CaScBi2 (R-3m, No. 166) / r2SCAN+rVV10 / interband ε2 at 3 eV 8.2 / interband ε2 at 5 eV 7.3
CrNi9Si2 (P4/mmm, No. 123) / r2SCAN / interband ε2 at 3 eV 13 / interband ε2 at 5 eV 6.9
Sr3Mg7Pt4 (C2/m, No. 12) / r2SCAN / interband ε2 at 3 eV 6.7 / interband ε2 at 5 eV 3.1
SrAg3Al (Cmcm, No. 63) / r2SCAN / interband ε2 at 0.5 eV 92 / interband ε2 at 0.75 eV 70 / interband ε2 at 1 eV 43 / interband ε2 at 1.25 eV 29 / interband ε2 at 1.5 eV 21 / interband ε2 at 2 eV 13
InGa5Sn4 (P4/mmm, No. 123) / r2SCAN / interband ε2 at 0.5 eV 142 / interband ε2 at 0.75 eV 78 / interband ε2 at 1 eV 47 / interband ε2 at 1.25 eV 35 / interband ε2 at 1.5 eV 27 / interband ε2 at 2 eV 19
YbNi4As2 (P42/mnm, No. 136) / r2SCAN / interband ε2 at 3 eV 8.2 / interband ε2 at 5 eV 6.7
La5GeS4 (I4/m, No. 87) / r2SCAN+rVV10 / interband ε2 at 3 eV 4.7 / interband ε2 at 5 eV 4.6
KLi2Au2As2 (R-3m, No. 166) / r2SCAN / interband ε2 at 3 eV 5.3 / interband ε2 at 5 eV 9.2